DFT results

DFT-PBE run on Cd3S2Se (P3m1), -0.75% isotropic strain within the (0001) plane finished: average electron effective mass = 0.10 mₑ
DFT-PBE run on stannite Cu2HgGeS4 (I-42m) (remark: doubtful: the gap is so narrow that the bands may be crossed or inverted) finished: theoretical band gap = 0.09 eV [experiment: Cu2HgGeS4 (high-temperature orthorhombic, Pmn21): band gap 1.6 eV]
DFT-r2SCAN run on Ag10Cu2Sn3Sb (Pm), under uniaxial strain of +1.6% in the [010] direction, other dimensions fixed finished: density of states within about 0.4 eV of the Fermi energy = 0.252 states/eV per atom, strain energy = 1.846 meV per atom, stress along the uniaxial loading direction (positive for tension) = 1.964 GPa
DFT-PBE run on Pt3NiSi4 (Pm) finished: volume = 14.6 Å3/atom